Zn2Ti3O(0 0 1) surface (space group P4_132, no. 213), 6.7 Å thick
functional: WC
mean density of states in a window of roughly ±0.2 eV centred on EF: 0.907 states/eV per atom

Zn5CdSe4TeS (space group P3, no. 143)
functional: Stillinger-Weber (force field)
bulk modulus: 72 GPa

ordered CaIn2.5Ga0.5 (space group I4/mmm, no. 139), Sn_{In} defect (next to 4 Ca, 2 Ga and 6 In), on 1 of 20 sublattice sites
functional: GGA-PBEsol
mean density of states in a window of roughly ±0.4 eV centred on EF: 0.482 states/eV per atom

CoSn2 (space group I4/mcm), Pd substituting for Co, 1 in 8
functional: DFT-LDA
remark: doubtful: it includes the strain energy of another functional's geometry
substitutional energy: -0.60 eV